Calculated properties

Compound & Space group & Case & Method & Remark & Result \\
\hline
ZrAg2 & I4/mmm & Ta substituting for Zr, 1 in 9 & BEEF-vdW & doubtful: it includes the strain energy of another functional's geometry & substitution energy 1.76 eV \\
MgZn2SeTe2 & P3m1 & neutral Zn interstitial, 24-atom cell, from the pure elements & HSE06 & doubtful: it includes the strain energy of another functional's geometry & formation energy 2.42 eV \\